With DFT (PBEsol), we obtain for the (11-20) surface of Pb3Sn2Se4Te (R3m) (8.6 Å film) an ionization energy of 4.56 eV.
With HSE06 hybrid DFT, we obtain for the (0001) surface of Pd (R-3m) (20.4 Å film) (remark: doubtful: it includes the strain energy of another functional's geometry) a surface energy σ of 1.21 J m-2. As measured, Pd (fcc, Fm-3m) has a mean surface energy of 2.1 J/m².
Calculations on the point defect Ge_Ti (6-fold site) in ε-TiO (site fraction 1/18) with r2SCAN meta-GGA yield an a of 4.987 Å, a c-axis lattice parameter of 2.920 Å, a doped-site bond distance d_avg, averaged over the 6 nearest neighbours of 2.284 Å and a relative change in volume per atom of 2.210 %.
With HSEsol, we obtain for C3 Nb2 Ru2 (P1̄) a DOS within ~0.4 eV of E_F of 0.290 states/eV per atom.
With DFT (PBEsol), we obtain for Ge1 Pt2 Si1 (Pmma) an enthalpy of formation of -0.53 eV/atom.
Calculations on the point defect S_P (site 1 of 2) in P1 Sr1 (P6̄2m) (site fraction 1/18) with r2SCAN+SOC (remark: doubtful: it includes the strain energy of another functional's geometry) yield a substitution energy of -0.61 eV.
With r2SCAN meta-GGA, we obtain for E-phase TiNiSi a calculated band gap of 0.00 eV.
With PET-OMat-S (machine-learned potential), we obtain for Co9 La1 Mg2 (R3̄m) (remark: doubtful: the cell is unstable against strain in DFT) a second-order elastic constant C44 of 42.88 GPa and a Poisson's ratio (Voigt–Reuss–Hill average) of 0.340.
With SevenNet-0 (machine-learned potential), we obtain for the (100) surface of CdHg2ZnS4 (I-42m) (5.7 Å film) a surface energy σ of 0.56 J m-2.
With r2SCAN meta-GGA, we obtain for the (100) facet of Ag1 Al1 Cd2 O4 (I4̄2m) (thickness t = 10.1 Å) an ionization energy of 6.69 eV.
With r2SCAN+D3(BJ)-ATM, we obtain for the (110) facet of Ag4 Hf1 Zn5 (P4/mmm) (thickness t = 6.5 Å) (remark: doubtful: it includes the strain energy of another functional's geometry) a surface energy σ of 1.37 J m-2.
With MS1, we obtain for Cu4 Pd1 Pt5 (P2/m) a DOS within ~0.4 eV of E_F of 0.782 states/eV per atom.
Calculations on L12 NbRh₃ with DFT-LDA yield a DOS within ~0.4 eV of E_F of 0.632 states/eV per atom.
With r2SCAN+SOC, we obtain for the (0001) facet of Al6 Cu2 Ru1 (P3̄m1) (thickness t = 10.2 Å) a workfunction of 4.05 eV.
Calculations on the (001) facet of rock-salt CeO (thickness t = 12.3 Å) with DFT-LDA yield a calculated band gap of 0.00 eV.
Calculations on the (001) facet of Co1 P1 Se1 (P2₁3) (thickness t = 8.3 Å) with HSEsol yield an ionization energy of 5.59 eV.
With DFT (PBEsol), we obtain for the (010) facet of Mg1 O3 Zn2 (Cc) (thickness t = 9.6 Å) an electron affinity χ of 3.90 eV.
With DFT (PBEsol), we obtain for a (101̄0)-oriented film of In1 La1 Pd1 Pt1 (with a thickness of about 8 Å) a workfunction of 3.53 eV.
With r2SCAN meta-GGA, we obtain for the (100) facet of Pb4 S3 Se1 (Pmmn) (thickness t = 8.4 Å) a mean NN distance of 2.746 Å, a slab thickness between the outermost nuclei of 6.546 Å and a closest atom–atom distance of 2.725 Å.
Calculations on the (010) surface of Ca2SiO4 (C2/c) (11.0 Å film) with HSE06 hybrid DFT yield a calculated band gap of 5.15 eV.
With HSE06 hybrid DFT, we obtain for O2 Zr1 (Pca2₁) a calculated width of the largest electronic gap close to E_F of 5.459 eV and a calculated HOMO-LUMO gap of 5.459 eV. Measurements on O2 Zr1 (phase not stated) find a band gap of 5.7 eV (approximate).
With r2SCAN+D3(BJ)-ATM, we obtain for the point defect Sb_Zn in O7 Si2 Sr2 Zn1 (P4̄2₁m) (site fraction 1/4) a total magnetization of the cell of 1 μB and a largest single-site spin moment (m_max) of 0.188 μB.
Calculations on a neutral Se-on-Te antisite in Hf2Se3Te (Pm) (24-atom cell, from the pure elements) with N12 (remark: doubtful: it includes the strain energy of another functional's geometry) yield a formation energy E_f of -0.65 eV.
Calculations on a neutral B vacancy in Cr2CoB2 (P4/mbm) (40-atom cell) with DFT (PBEsol) yield a DOS within ~0.4 eV of E_F of 0.978 states/eV per atom, a spin polarization near the Fermi level of -16.75 %, a total magnetization of the cell of 7.122 μB and a largest single-site spin moment (m_max) of 0.794 μB.
Calculations on a neutral N vacancy (next to 3 Nb and 3 Zr) in HfZrNbN3 (P-6m2) (48-atom cell, from the pure elements) with PET-OMat-S (machine-learned potential) yield a formation energy E_f of 2.75 eV.
With r2SCAN meta-GGA, we obtain for the point defect Fe_Pt in Nb1 Pt1 Si1 (Pnma) (site fraction 1/8) a substitution energy of 0.93 eV.
Calculations on a sheet of Sn4SSe7 (Cm) (1 layer) with HSE06+D3(BJ) (remark: doubtful) yield an ionization energy of 6.53 eV.
With DFT (PBEsol), we obtain for Al4 Cr1 Ru5 (P4/mmm) (remark: without LO-TO splitting) a highest optical phonon frequency at Γ of 356 cm⁻¹.
With r2SCAN meta-GGA, we obtain for the point defect Mo_Au in Au1 Ni2 Sn4 (R3̄m) (site fraction 1/4) a DOS within ~0.4 eV of E_F of 0.400 states/eV per atom.
Calculations on the neutral point defect Sc_Mg (next to 4 Mg and 4 Zn) in Mg2 Sc1 Zn1 (F4̄3m) (32-atom cell, chemical potentials of the pure elements) with r2SCAN+D3(BJ) yield a formation energy E_f of -0.07 eV.
Calculations on a neutral Ca-on-Rh antisite in CaMg4Rh (Pmma) (48-atom cell, from the pure elements) with DFT (PBEsol) yield a formation energy E_f of 2.83 eV.
With HSE06 hybrid DFT, we obtain for Br1 Ca1 Cl1 H4 O2 (Cm) a strong-absorption edge at α = 10 × 10⁴ cm⁻¹ of 6.886 eV, a reflectance (589 nm) of 5.184 %, a refractive index at a wavelength of 589 nm of 1.590, an Im(ñ) at 589 nm of 0.000, a refractive index at a wavelength of 193 nm of 1.943 and an Im(ñ) at 193 nm of 0.017.